Calculated properties

the reaction cyclo[CH(O)CHCHCHCHCH]* + O* → cyclo[CCHCH(O)CHCHCH]* + OH* on Ru(0001) by harmonic transition-state theory on RPBE//rev-vdW-DF2 => log10 of the forward rate coefficient in s⁻¹ per surface site at 200 °C, for unit coverages of the reactants -5.0, log10 of the forward rate coefficient in s⁻¹ per surface site at 300 °C, for unit coverages of the reactants -1.8, log10 of the forward rate coefficient in s⁻¹ per surface site at 400 °C, for unit coverages of the reactants 0.4, log10 of the reverse rate constant in s⁻¹ at 300 °C, per site at unit coverages 6.6
the reaction NH3* + O* → NH2* + OH* on Mo(110) precovered with 8.0 O per nm², 1.12 nm² cell by harmonic transition-state theory on r2SCAN+rVV10//rev-vdW-DF2 (remark: the same calculation in rev-vdW-DF2 missed its lab check on clean surfaces' barriers) => log10 of the forward rate coefficient in s⁻¹ per surface site at 200 °C, for unit coverages of the reactants 2.8, log10 of the forward rate coefficient in s⁻¹ per surface site at 300 °C, for unit coverages of the reactants 4.5, log10 of the forward rate coefficient in s⁻¹ per surface site at 400 °C, for unit coverages of the reactants 5.7, log10 of the reverse rate constant in s⁻¹ at 300 °C, per site at unit coverages 6.8